Computed values

migration of niobium in the plane of the coincidence interface between Rh(111) and the Ti-terminated (111) face of TiN, matched at 16:13 surface cells, rotated by 13.9°, TiN strained by -0.4% and -0.4% by DFT-PBEsol (remark: the same calculation in r2SCAN missed its lab check; an idealized interface) => energy of the substitutional Nb above the most stable state of Nb there 0.00 eV
Nb lattice diffusion in face-centred cubic Ir by RPBE (remark: the same calculation in r2SCAN missed its lab check) => energy of the substitutional Nb above the most stable state of Nb there 0.00 eV, energy of the pair of substitutional Nb and a vacancy on Ir sites above the most stable state of Nb there 1.47 eV